Calculated properties

hexagonal Nb<sub>4</sub>AuSiC<sub>2</sub> (P-6m2), P atom occupying a C lattice site (P<sub>C</sub>), 1 in 8 by MS2 => density of states N(E) averaged over approximately E<sub>F</sub> ± 0.4 eV 0.489 states/eV per atom
tetragonal RuRhPt<sub>6</sub> (P4/mmm) by r2SCAN => density of states N(E) averaged over approximately E<sub>F</sub> ± 0.4 eV 1.428 states/eV per atom
tetragonal Ta<sub>2</sub>Co (I4/mcm) by WC => density of states N(E) averaged over approximately E<sub>F</sub> ± 0.4 eV 0.933 states/eV per atom
Au3Sb2 (P21/c) by r2SCAN => density of states N(E) averaged over approximately E<sub>F</sub> ± 0.4 eV 0.355 states/eV per atom
MgIrRhAl (F-43m), neutral Ir-on-Rh antisite, 32-atom cell by r2SCAN-L => density of states N(E) averaged over approximately E<sub>F</sub> ± 0.4 eV 0.305 states/eV per atom
TaV3Ga2C2 (P3m1) by PBEsol+SOC => density of states N(E) averaged over approximately E<sub>F</sub> ± 0.4 eV 0.547 states/eV per atom
A15 niobium-tin (Pm-3n), Cu atom occupying a Nb lattice site (Cu<sub>Nb</sub>), 1 in 24 by vdW-DF => density of states N(E) averaged over approximately E<sub>F</sub> ± 0.4 eV 0.997 states/eV per atom
tetragonal SrCa<sub>2</sub>Pd<sub>2</sub> (P4/mbm) by r2SCAN+D3(BJ) => density of states N(E) averaged over approximately E<sub>F</sub> ± 0.4 eV 0.405 states/eV per atom
rhombohedral CaHf<sub>4</sub>S<sub>8</sub> (R-3m), Nb atom occupying a Hf lattice site (Nb<sub>Hf</sub>) (site 1 of 2), 1 in 8 by PBEsol => density of states N(E) averaged over approximately E<sub>F</sub> ± 0.4 eV 0.310 states/eV per atom
tetragonal Ti<sub>3</sub>Rh<sub>2</sub>Au (P4/mmm), Zr atom occupying a Ti lattice site (Zr<sub>Ti</sub>) (next to 8 Rh and 4 Ti), 1 in 12 by PBEsol => density of states N(E) averaged over approximately E<sub>F</sub> ± 0.4 eV 1.207 states/eV per atom, spin polarisation in the vicinity of the Fermi level 1.88 %, net spin magnetic moment per cell 1.391 μ_B, maximum site-projected spin moment 0.157 μ_B
B2 TiRu (Pm-3m), Gd substituting for Ti, 1 in 16 by PBEsol => density of states N(E) averaged over approximately E<sub>F</sub> ± 0.4 eV 0.318 states/eV per atom, spin polarisation in the vicinity of the Fermi level -2.53 %, net spin magnetic moment per cell 7.033 μ_B, maximum site-projected spin moment 6.868 μ_B
orthorhombic Ge<sub>2</sub>Si<sub>2</sub>C (Imm2) by HSEsol => density of states N(E) averaged over approximately E<sub>F</sub> ± 0.4 eV 0.046 states/eV per atom
monoclinic Sc<sub>3</sub>Fe<sub>8</sub>Ga (Cm), Pt atom occupying a Fe lattice site (Pt<sub>Fe</sub>) (site 1 of 4), 1 in 24 by GAM => density of states N(E) averaged over approximately E<sub>F</sub> ± 0.4 eV 0.881 states/eV per atom, spin polarisation in the vicinity of the Fermi level -48.44 %, net spin magnetic moment per cell 48.69 μ_B, maximum site-projected spin moment 2.551 μ_B
tetragonal BaZnGa<sub>2</sub>Al (I-4m2), neutral interstitial Al (Al<sub>i</sub>), 25-atom cell by PBEsol+U => density of states N(E) averaged over approximately E<sub>F</sub> ± 0.4 eV 0.314 states/eV per atom
tetragonal LaV<sub>2</sub>Si<sub>2</sub>C (P4/mmm), neutral missing vanadium atom (Va<sub>V</sub>), 24-atom cell by optB86b-vdW => density of states N(E) averaged over approximately E<sub>F</sub> ± 0.4 eV 0.646 states/eV per atom, spin polarisation in the vicinity of the Fermi level -1.83 %, net spin magnetic moment per cell 0.659 μ_B, maximum site-projected spin moment 0.411 μ_B
monoclinic SrAg<sub>8</sub>Ga<sub>4</sub> (C2/m) by PBEsol+D3(BJ) => density of states N(E) averaged over approximately E<sub>F</sub> ± 0.4 eV 0.314 states/eV per atom
MgLa2Al7 (P-4m2) by MN12-SX => density of states N(E) averaged over approximately E<sub>F</sub> ± 0.4 eV 0.401 states/eV per atom
tetragonal LaNiSb<sub>2</sub> (P4/nmm), neutral Sb antisite on the Ni site (Sb<sub>Ni</sub>), 32-atom cell by r2SCAN => density of states N(E) averaged over approximately E<sub>F</sub> ± 0.4 eV 0.535 states/eV per atom
trigonal Au<sub>3</sub>In<sub>4</sub>Sn<sub>2</sub> (P-3m1) by r2SCAN => density of states N(E) averaged over approximately E<sub>F</sub> ± 0.4 eV 0.346 states/eV per atom
cubic Cs<sub>2</sub>TaI<sub>6</sub> (Fm-3m), Te atom occupying an I lattice site (Te<sub>I</sub>), 1 in 24 by OFR2 => density of states N(E) averaged over approximately E<sub>F</sub> ± 0.4 eV 0.683 states/eV per atom
orthorhombic Y<sub>6</sub>Rh<sub>5</sub>Ga (Immm) by PBEsol => density of states N(E) averaged over approximately E<sub>F</sub> ± 0.4 eV 0.552 states/eV per atom, modulus of rigidity (Hill average) 37.67 GPa, aggregate Young's modulus Y (VRH) 101.5 GPa, Voigt-Reuss-Hill Poisson ratio ν<sub>VRH</sub> 0.347, polycrystalline P-wave velocity 4.544 km s⁻¹, polycrystalline transverse sound velocity 2.198 km s⁻¹
triclinic Nb<sub>5</sub>Ni<sub>4</sub>P<sub>4</sub> (P-1), Au atom occupying a Ni lattice site (Au<sub>Ni</sub>), 1 in 8 by SCAN+rVV10 => density of states N(E) averaged over approximately E<sub>F</sub> ± 0.4 eV 0.425 states/eV per atom
cubic Pt<sub>7</sub>Ag (Fm-3m), neutral missing Ag atom (v<sub>Ag</sub>), 32-atom cell by r2SCAN+SOC => density of states N(E) averaged over approximately E<sub>F</sub> ± 0.4 eV 1.094 states/eV per atom
hexagonal La<sub>6</sub>RhZn<sub>2</sub> (P-62m) by TM => density of states N(E) averaged over approximately E<sub>F</sub> ± 0.4 eV 1.279 states/eV per atom